Calculated properties

TaRhSi [Pnma], r2SCAN structure, axes b < a < c | r²SCAN+SOC + Boltzmann transport with a constant relaxation time (remark: the same calculation in r2SCAN missed its lab check on Hall coefficients for a constant mean free path; the mean Hall coefficient's sign depends on the scattering that is assumed) | weak-field ordinary Hall coefficient at 295 K with the magnetic field along the a axis -11.2 ×10⁻¹⁰ m³/C | weak-field ordinary Hall coefficient at 295 K with the magnetic field along the b axis 5.55 ×10⁻¹⁰ m³/C | low-field ordinary RH (295 K, H ∥ c) -28.8 ×10⁻¹⁰ m³/C | low-field ordinary Hall constant at 295 K, averaged over field directions (positive if hole-like) -11.5 ×10⁻¹⁰ m³/C
ZrNi2 [Fd-3m], r2SCAN structure | LAK + Boltzmann transport with a constant relaxation time (remark: the same calculation in r2SCAN missed its lab check on Hall coefficients for a constant mean free path; the lattice has imaginary phonons at 295 K in one or more functionals; the mean Hall coefficient's sign depends on the scattering that is assumed) | ordinary RH (295 K, B → 0) 3.73 ×10⁻¹⁰ m³/C